DFT results

SnCaC4N4S4 (space group C2) was studied in DFT-PBEsol, where its V/N equals 17.0 Å³ per atom. Al3InO4Cl4 (space group Fmm2) was studied in HSE06+D3(BJ), where its V/N equals 15.6 Å³ per atom. ordered CoAlSi0.5Ge0.5 (space group Imma) was studied in DFT-PBEsol, where its V/N equals 13.5 Å³ per atom. Within MACE-MPA-0 (machine-learned potential), Ag2SeI4 (space group I4/m) is found to have a V/N of 39.0 Å³ per atom. Within HISS, CsKIn2O2 (space group Cm) is found to have a V/N of 25.8 Å³ per atom. yttrium orthoscandate (YScO3) (space group R3c) was studied in DFT (r2SCAN), where its V/N equals 12.9 Å³ per atom. ordered Mg0.8Zn0.2Se (space group R3m) was studied in DFT (r2SCAN), where its V/N equals 25.6 Å³ per atom. Ni2LiIO6 (space group R3) was studied in CAM-B3LYP, where its V/N equals 10.6 Å³ per atom.